DFT results

Task: estimate the rVV10 result for nickel(II) chloride (NiCl$_2$) (P2$_1$/c, #14) (remark: doubtful: it relaxed to a cell whose proportions differ from the given one's by over 8%).
Answer: shear modulus (VRH average) 11.08 GPa, Hill-averaged Young's modulus 29.22 GPa and ν$_{VRH}$ 0.319